Crystal; Symmetry; Theory; Remark; Atomic volume [Å³ per atom]
Al2NP; Pmma; r2SCAN+D3(BJ); doubtful: the cells may differ in a second way, such as a distortion that only some of them made, so their differences needn't come from the stated change; 14.1
FeCo2Al3; I4/mmm; DFT-HSE06; -; 11.2